First-principles data

[DFT-LDA] DyY (space group Pm-3m) (remark: not the ground state): ΔHf = 0.11 eV per atom
[GGA-PBE] Cu3Co2Ni (space group P-3m1) (remark: doubtful: it includes the strain energy of another functional's geometry): ΔHf = 0.25 eV per atom
[SevenNet-l3i5 (machine-learned potential)] ScRh3C (space group Pm-3m): ΔHf = -0.54 eV per atom
[MACE-MPA-0 (machine-learned potential)] HfGeO4 (space group P-4m2): ΔHf = -2.53 eV per atom
[DFT-LDA] KLi2PS4 (space group I-42m): ΔHf = -1.16 eV per atom
[GGA-PBE] Zn3Cd4SeTe6 (space group Cm) (remark: doubtful: it includes the strain energy of another functional's geometry): ΔHf = -0.47 eV per atom
[PET-OMat-S (machine-learned potential)] ordered Ti0.375Hf0.25Zr0.375Si (space group Pmm2): ΔHf = -0.51 eV per atom
[GGA-PBE] Ag2TaNbO6 (space group R-3): ΔHf = -1.94 eV per atom
[r²SCAN] HfZrTiO6 (space group Imm2): ΔHf = -3.53 eV per atom
[GGA-PBEsol] LiCaP (space group P-62m): ΔHf = -1.07 eV per atom
[SevenNet-0 (machine-learned potential)] GePb2C2 (space group R3m) (remark: doubtful: it includes the strain energy of another functional's geometry): ΔHf = 1.20 eV per atom
[GGA-PBE] Ga3P2As (space group P3m1): ΔHf = -0.38 eV per atom
[GGA-PBE] RuNi (space group P4/mmm): ΔHf = 0.16 eV per atom
[GGA-PBE] ordered GaP0.5Sb0.5 (space group R3m): ΔHf = -0.21 eV per atom
[optB88-vdW] TaMoS2Te2 (space group P3m1): ΔHf = -0.67 eV per atom
[SevenNet-l3i5 (machine-learned potential)] CuAsTe (space group Pnma): ΔHf = -0.04 eV per atom
[DFT-LDA] Co2Ti2NiCuAl6 (space group Pmm2) (remark: doubtful: it includes the strain energy of another functional's geometry): ΔHf = -0.39 eV per atom
[GGA-PBEsol] CaNi4PbSi2 (space group P-6m2): ΔHf = -0.37 eV per atom
[DFT-LDA] B6N5Sb (space group R32) (remark: doubtful: it includes the strain energy of another functional's geometry): ΔHf = -0.56 eV per atom
[PET-MAD-S 1.6 (machine-learned potential)] Sc2AlN3 (space group P-3m1): ΔHf = -1.93 eV per atom
[rSCAN] Sc4HfGeSi2O14 (space group Cm) (remark: doubtful: it includes the strain energy of another functional's geometry): ΔHf = -3.37 eV per atom
[PET-OMat-S (machine-learned potential)] RuNiCu (space group Fmm2): ΔHf = 0.29 eV per atom
[PW91] Co2PI (space group P-6m2): ΔHf = 0.05 eV per atom
[optB86b-vdW] HfTiRuN3 (space group P3m1) (remark: doubtful: it includes the strain energy of another functional's geometry): ΔHf = -1.17 eV per atom